Calculated properties

| formula | space group | system | functional | result | measured |
|---|---|---|---|---|---|
| CaMoO₃ | Pnma, No. 62 | - | r²SCAN | largest atomic moment 0.86 μB; magnetisation 0.00 T; size of the spin polarisation at Fermi level 0.00 %; lead of parallel spins over the best other order -90 meV per magnetic atom | - |
| GdLuO₂(O₂) | Cm, No. 8 | - | HSE06 | computed least direct gap 5.77 eV | - |
| Sr₄PtBi₂ | I4̄2d, No. 122 | temperature: 900, bands: hse06, carriers: electrons, doping: 19 | perturbation theory (r²SCAN) | electronic permittivity, as AMSET was given it 12.5 | - |
| Ge8Se7S | P-1 | - | r²SCAN+rVV10 | shear modulus 20 GPa; Young's modulus 50 GPa | - |
| CsTe2O6 | R-3m | temperature: 300 | Boltzmann equation in r²SCAN | mean lattice thermal conductivity in r2SCAN at 300 K 2.56 W/(m K); lattice thermal conductivity in its worst direction at 300 K by the Boltzmann equation in r2SCAN 2.52 W/(m K); ratio of the best direction's lattice thermal conductivity to the worst's at 300 K by the Boltzmann equation in r2SCAN 1.03; mean width of the phonons, as a share of their frequency, in r2SCAN at 300 K 2.6 %; share of the lattice thermal conductivity that is tunnelling between modes at 300 K by the Boltzmann equation in r2SCAN 15.05 % | - |
| Pb₃Bi₂Te₆ | R3̄m, No. 166 | - | r²SCAN+rVV10 | density 7.89 g/cm³; energy above competing phases 4 meV/atom; cohesive energy 3.06 eV/atom | - |
| HfTi3P4 | P3m1 | - | r²SCAN | volume 16.1 Å³/atom | - |
| ScPtZn | Cmcm | - | phonons alone in r²SCAN, at 300 K | mean free path of electrons at 300 K in r2SCAN 9.8 nm | - |
| NiNb8PTe8 | P21212 | - | r²SCAN+rVV10 | energy of formation -0.63 eV/atom | - |
| In4Se | I4/m | (310) surface | r²SCAN+rVV10 | surface energy 0.31 J/m2 | - |
| RuO₂(110) surface | P4₂/mnm, No. 136 | - | r²SCAN | work function 5.68 eV | RuO2 (P42/mnm): work function 4.9 eV |
| Ba₉La₂Ti₁₂O₃₆(112̄0) surface | P3m1, No. 156 | - | r²SCAN | surface energy 1.14 J/m2 | - |